First-principles data

formula  space group  case  theory  remark  result
IGZO  P2/m, no. 10  oxygen vacancy (VO), Ga and Zn ordered in rows, charge +2, on the O site with 1 Ga at 1.94 Å and 3 In at 2.21 to 2.23 Å, atom: Ga with 4 O at 1.83 to 1.89 Å, 5.1 Å from the defect  HSE06 ΔSCF on r2SCAN geometries  such values missed their lab check, which had only other elements  binding-energy shift of the Ga 2p photoemission peak from its position in the defect-free material 0.88 eV
amorphous Ga2O3  -  Ga atom (neighbours O at 1.77, 1.86 and 1.92 Å; H at 1.56 Å; nearest metal Ga at 2.94 Å; 1.56 Å from the defect) at an O vacancy holding two H (charge 0; as two H on metals; the missing O was bonded to 4 Ga; nearest metals Ga at 1.8 Å, Ga at 2.1 Å, Ga at 2.2 Å, Ga at 2.3 Å and Ga at 3.2 Å)  LAK ΔSCF on r2SCAN geometries  not checked against measurements; a learned potential made the glass  XPS chemical shift ΔE_b of the Ga 2p level relative to its mean in the defect-free film -0.17 eV